According to r2SCAN+rVV10, F-43m ZnS(110) on Pmc21 AlInN2(100) [wurtzite (11-20)] has a work of separation of 0.905 J/m², a shortest distance across of 1.96 Å and an interface dipole of 1.16 eV.
According to r2SCAN+rVV10, Ag(110) deposited on K$_{2}$Te(110), coincidence cell 2 has a shortest distance across of 2.87 Å and an interface dipole of 1.40 eV.
According to r²SCAN, KY$_{2}$NiC$_{5}$ (space group Pmn2$_{1}$, orthorhombic) has a shear modulus of 26 GPa and a Young's modulus of 71 GPa.
According to r²SCAN, BaLaFe$_{2}$O$_{5}$ (space group P4/mmm, tetragonal) has an energy of formation of -2.51 eV/atom.
At the r2SCAN+rVV10 with HSE06 band edges level, AlSb(110) with a Ti$_{3}$Al(10-10) overlayer (remark: this method failed a lab check: a barrier's change between two metals on one substrate) shows an electron barrier of 0.796 eV and a hole barrier of 0.758 eV.
According to r²SCAN, In$_{3}$Zr$_{4}$SnTe$_{4}$ (space group P-4m2, tetragonal) has a bulk modulus of 87 GPa.
At the r2SCAN+rVV10 with HSE06 band edges level, the TiO$_{2}$(100) [P4$_{2}$/mnm]/HoN(100) heterojunction (remark: 4f levels left out) shows a valence offset (film less substrate) of -2.93 eV and a conduction offset (film less substrate) of -0.387 eV.
At the HSE06+SOC level, the ZnTe/In$_{0.875}$Al$_{0.125}$P heterojunction, coherently strained to (110)-oriented InAs$_{0.3125}$P$_{0.6875}$ (remark: this method failed a lab check: barrier for electrons) shows an electron barrier from the first layer into the second of -1.13 eV.
At the r2SCAN+rVV10 level, Ag(110) deposited on SnO$_{2}$(100), coincidence cell 2 shows a shortest distance across of 2.25 Å and an interface dipole of -1.83 eV.
At the r2SCAN+rVV10 with HSE06 band edges level, cubic C(110) with a Ba$_{2}$Nb$_{5}$O$_{9}$(001) overlayer, coincidence cell 3 (remark: this method failed a lab check: a barrier's change between two metals on one substrate) shows an electron barrier of 3.93 eV and a hole barrier of 1.37 eV.
According to r2SCAN+rVV10 with HSE06 band edges, the hexagonal GaN(10-10)/AlNbO$_{4}$(001) heterojunction has a valence offset (film less substrate) of 2.30 eV and a conduction offset (film less substrate) of 0.386 eV.
According to r2SCAN+rVV10, LaGa$_{2}$(0001) deposited on SrF$_{2}$(111) has a shortest distance across of 2.53 Å and an interface dipole of 1.80 eV.
At the r²SCAN level, GaAl$_{3}$P$_{4}$ (space group P-43m, cubic) shows a volume of 20.5 Å³/atom.
According to HSE06+SOC, the In$_{0.375}$Ga$_{0.625}$As$_{0.8125}$Sb$_{0.1875}$/Al$_{0.5}$Ga$_{0.5}$As$_{0.5625}$Sb$_{0.4375}$ heterojunction, coherently strained to (001)-oriented InP has an electron barrier from the first layer into the second of 0.796 eV, a hole barrier from the first layer into the second of 0.0668 eV, a calculated first layer's gap of 0.505 eV and a calculated second layer's gap of 1.37 eV.
At the r2SCAN+rVV10 level, β-MoTe$_{2}$(001) deposited on monoclinic ZrO$_{2}$(11-1) shows a shortest distance across of 3.03 Å and an interface dipole of -0.456 eV.
According to r2SCAN+rVV10, I4/mmm Hf3Te2(001) on Fm-3m Cu(100) has a work of separation of 1.02 J/m², a shortest distance across of 2.69 Å and a contact potential of -0.590 eV.
According to r2SCAN+rVV10, CaO(100) deposited on ScAl$_{3}$C$_{3}$(10-10) has a work of separation of 1.30 J/m², a shortest distance across of 1.84 Å and an interface dipole of -1.78 eV.
At the r2SCAN+rVV10 with HSE06 band edges level, P63/mmc MoTe2(0001) on C2/c ZnSiO3(110) shows a valence offset (film less substrate) of 3.44 eV and a conduction offset (film less substrate) of -0.898 eV.
At the r2SCAN+rVV10 level, Ag(100) deposited on SnF$_{4}$(001) shows a shortest distance across of 2.53 Å and an interface dipole of -2.63 eV.
At the r2SCAN+rVV10 level, AuZn(111) deposited on hexagonal BN(0001) shows a shortest distance across of 3.04 Å and an interface dipole of 0.919 eV.
According to HSE06, pyrochlore Tl$_{2}$Ge$_{2}$O$_{7}$ has a least vertical distance from the electrons' band to the next, near its edge, in HSE06, up to 5 eV of 3.20 eV.
At the r2SCAN+rVV10 level, Al(111) on top of BaSnF6(11-20) shows a shortest distance across of 2.15 Å and an interface dipole of 0.363 eV.
According to r2SCAN with HSE06 band edges, the Er–InP(100) interface (remark: this method failed a lab check: a barrier's change between two contacts on one III–V crystal; this method failed a lab check: a barrier's change between two nitrides or other such compounds on Si or Ge; 4f levels left out) has an electron barrier of -0.0247 eV and a hole barrier of 1.36 eV.
According to r2SCAN+rVV10, the YPO$_{4}$(100) (zircon structure)/Mo(110) interface (remark: this method failed a lab check: a work of adhesion's change between two substrates) has a work of separation of 1.03 J/m², a work of adhesion (at most twice the metal's surface energy) of 1.03 J/m² and a contact angle of 134 degrees.